* SnPt2Se6 (P-3m1), +3% uniaxial strain along [0001], other dimensions held: rev-vdW-DF2 density of states N(E) averaged over approximately EF ± 0.2 eV 0.150 states/eV per atom
* InGaSe2Te (R3m, no. 160), lattice fixed to that of AsGaSe2Te: PBE+D3(BJ) density of states N(E) averaged over approximately EF ± 0.2 eV 0.334 states/eV per atom
* WTiS3Se (P3m1, no. 156), pressure: 3 GPa: GFN1-xTB (tight binding) density of states N(E) averaged over approximately EF ± 0.2 eV 0.529 states/eV per atom
* Mn2P (dimanganese phosphide) (P-62m, no. 189): RPBE density of states N(E) averaged over approximately EF ± 0.2 eV 1.010 states/eV per atom, spin polarization around the Fermi energy 52.15 %, max. atomic spin moment ms 2.862 μ_B; vs expt.: ordered moment = 1.68 μB (hexagonal, for Mn, 4.2 K, Mn II site)
* CoPt (Pm-3m, no. 221), pressure: 6 GPa: r²SCAN density of states N(E) averaged over approximately EF ± 0.2 eV 0.805 states/eV per atom, mean Fermi speed 4.529 10⁵ m/s, spin polarization around the Fermi energy -77.52 %, max. atomic spin moment ms 2.158 μ_B; vs expt.: CoPt (CuAuI type, P4/mmm) at ambient pressure: ordered moment = 1.6 μB (for Co, atomically ordered)
* Ti3WIrCu5 (Amm2, no. 38), pressure: 2 GPa: DFT-LDA density of states N(E) averaged over approximately EF ± 0.2 eV 0.665 states/eV per atom
* Al3B2As3N2 (R3m, no. 160), pressure: 4 GPa: GGA-PBE density of states N(E) averaged over approximately EF ± 0.2 eV 0.284 states/eV per atom
* YPt2Ga2 (I4/mmm, no. 139), under biaxial strain of -1.5% in the (110) plane: RPBE density of states N(E) averaged over approximately EF ± 0.2 eV 0.523 states/eV per atom